First-principles data

Al1 Cu1 Ni1 (P3m1) by r²SCAN → magnetic moment 0.00 μB/atom
Hf2 Te2 V1 (I4/mmm) by r2SCAN+rVV10 → shear modulus 37 GPa, Young's modulus 90 GPa
Fe1 Pd4 (I4/m) by r²SCAN → volume 14.5 Å³/atom
Pd1 Tc3 (P63/mmc), (21-30) surface plane by r²SCAN → surface energy 2.72 J/m2
Al2 Be1 N4 Si1 (I-42m), neutral N vacancy (V(N)), N-rich regime by r²SCAN → formation energy 5.89 eV
double perovskite Ba2ZnMoO6 by r2SCAN+U → volume 13.3 Å³/atom
As4 C1 Cd2 Si1 (I-4) by r2SCAN+rVV10 → volume 20.9 Å³/atom
Ag3 Ba1 Sb2 (C2/m) by r2SCAN+rVV10 → volume 25.6 Å³/atom